Calculated properties

1. wurtzite gallium nitride, V(Ga)-Sc(Ga) complex, charge 0, spin 3/2, about Cs symmetry, nucleus: Ga with 4 N at 1.93 to 1.95 Å, 1.93 Å from the atom with the most spin, mean of 2 alike: hybrid DFT (HSE06) CQ(⁶⁹Ga) 10.8 MHz, EFG asymmetry (Vxx − Vyy)/Vzz 0.22, spin-up minus spin-down electron count in the atom's Voronoi cell -0.006 electrons, s-orbital spin population in the atom's PAW sphere -0.006 electrons, PAW-sphere p spin population of the atom -0.011 electrons, d-orbital spin population in the atom's PAW sphere 0.009 electrons